DFT results

(100)-oriented LaRuCoB<sub>2</sub> surface [I-4m2], 9.4 Å thick by DFT (PBEsol) -> specific surface energy 2.38 J/m2
MgNiO3 [Pnma], (001) surface, 7.3 Å film by PET-OMat-S (machine-learned potential) -> specific surface energy 1.04 J/m2
(110)-oriented TiTa<sub>4</sub>W<sub>5</sub> surface [P4/mmm], 4.5 Å thick by PET-OMAD-S (machine-learned potential) -> specific surface energy 2.90 J/m2
BaYBi [I4/mmm], (100) surface, 9.8 Å film by DFT (PBEsol) -> specific surface energy 0.70 J/m2
(001)-oriented MgCu<sub>4</sub>P<sub>2</sub> surface [P4<sub>2</sub>/mnm], 5.6 Å thick by HSE06 hybrid DFT (remark: doubtful: it includes the strain energy of another functional's geometry) -> specific surface energy 0.94 J/m2
(100)-oriented SrGaN surface [P4/nmm], 3.8 Å thick by DFT (PBEsol) -> specific surface energy 0.77 J/m2
(100)-oriented Rh<sub>2</sub>AgGa<sub>2</sub> surface [P4/mbm], 14.2 Å thick by r2SCAN meta-GGA -> specific surface energy 1.78 J/m2
Sc4C2SSe [P-6m2], (11-20) surface, 5.2 Å film by DFT-LDA (remark: doubtful: it includes the strain energy of another functional's geometry) -> specific surface energy 1.98 J/m2
(100)-oriented CsCaMnCl<sub>6</sub> surface [C2], 6.9 Å thick by r2SCAN+rVV10 (remark: doubtful: it includes the strain energy of another functional's geometry) -> specific surface energy 0.20 J/m2
SrNiAl2 [R3m], (11-20) surface, 10.5 Å film by vdW-DF-cx (remark: doubtful: it includes the strain energy of another functional's geometry) -> specific surface energy 1.16 J/m2
(110)-oriented zircon scandium vanadate surface, 9.6 Å thick by BLYP (remark: doubtful: it includes the strain energy of another functional's geometry) -> specific surface energy 0.55 J/m2
Ti6In2O [P-3m1], (10-10) surface, 5.1 Å film by r2SCAN meta-GGA -> specific surface energy 1.75 J/m2
(11-20)-oriented CuGePS surface [R3m], 5.6 Å thick by SevenNet-l3i5 (machine-learned potential) -> specific surface energy 0.49 J/m2
(110)-oriented Pt<sub>5</sub>Cu surface [C2/m], 5.3 Å thick by DFT (PBEsol) -> specific surface energy 2.17 J/m2
TiZnGa [P63/mmc], (11-20) surface, 8.4 Å film by r2SCAN meta-GGA -> specific surface energy 1.54 J/m2
(010)-oriented InGa<sub>2</sub>As<sub>2</sub>Sb surface [Cm], 10.5 Å thick by r2SCAN+D4 -> specific surface energy 0.69 J/m2
(110)-oriented Ni<sub>2</sub>Ge<sub>3</sub>O<sub>8</sub> surface [C2/m], 4.9 Å thick by DFT (PBEsol) -> specific surface energy 1.23 J/m2
tungsten tetraboride (WB<sub>4</sub>) [P6<sub>3</sub>/mmc], (10-10) slab, 10.2 Å thick by DFT (PBEsol) -> specific surface energy 3.13 J/m2
(110)-oriented Ti<sub>4</sub>FePd<sub>3</sub> surface [P4/mmm], 4.0 Å thick by DFT (PBEsol) -> specific surface energy 2.03 J/m2
(101)-oriented Sc<sub>2</sub>PdCu<sub>2</sub> surface [P4/mbm], 12.3 Å thick by DFT (PBEsol) -> specific surface energy 1.48 J/m2
(100)-oriented RhAgTe<sub>4</sub> surface [P2/m], 15.4 Å thick by HSE06 hybrid DFT (remark: doubtful: it includes the strain energy of another functional's geometry) -> specific surface energy 0.28 J/m2
(110)-oriented MgIn<sub>2</sub>Ga surface [I-4m2], 8.8 Å thick by DFT (PBEsol) -> specific surface energy 0.64 J/m2
(101)-oriented Ti<sub>5</sub>WRu<sub>4</sub> surface [P4/mmm], 9.0 Å thick by DFT (PBEsol) -> specific surface energy 3.14 J/m2
(100)-oriented InAl<sub>8</sub> surface [I4/mmm], 4.4 Å thick by HSE06 hybrid DFT (remark: doubtful: it includes the strain energy of another functional's geometry) -> specific surface energy 1.02 J/m2
(110)-oriented NiCuAl<sub>2</sub> surface [P4/mmm], 8.2 Å thick by HSE06 hybrid DFT (remark: doubtful: it includes the strain energy of another functional's geometry) -> specific surface energy 1.40 J/m2
(100)-oriented La<sub>2</sub>Sc<sub>2</sub>BiSb surface [I4mm], 6.8 Å thick by SevenNet-0 (machine-learned potential) -> specific surface energy 0.70 J/m2
(11-20)-oriented BaPd<sub>2</sub>Ge surface [P6<sub>3</sub>/mmc], 6.6 Å thick by PET-OMat-S (machine-learned potential) -> specific surface energy 0.68 J/m2
(010)-oriented RhAsS surface [Pca2<sub>1</sub>], 5.8 Å thick by DFT-LDA (remark: doubtful: it includes the strain energy of another functional's geometry) -> specific surface energy 1.61 J/m2
MgCuP [P63mc], (10-10) surface, 10.2 Å film by r2SCAN+D3(BJ)-ATM (remark: doubtful: the cells may differ in a second way, such as a distortion that only some of them made, so their differences needn't come from the stated change) -> specific surface energy 1.25 J/m2
(010)-oriented TiTaMo<sub>4</sub> surface [Cmmm], 4.8 Å thick by HSE06 hybrid DFT (remark: doubtful: it includes the strain energy of another functional's geometry) -> specific surface energy 4.13 J/m2
V2Al3 [P4132], (001) surface, 11.6 Å film by PET-OMat-S (machine-learned potential) -> specific surface energy 1.74 J/m2
(100)-oriented CaScTaIr<sub>2</sub> surface [I-4m2], 6.5 Å thick by PET-MAD-S 1.6 (machine-learned potential) -> specific surface energy 1.74 J/m2